Calculated properties

At the PBEsol level, Al2Nb2C3 [C2/m] shows a formation energy of -0.04 eV per atom.
At the PBEsol level, a neutral titanium-site vacancy (14-fold site) in PdCoTi$_4$ [P4/mmm, #123] (24-atom cell, μ$_i$ = μ$_i$(pure element)) shows a formation energy of 2.75 eV.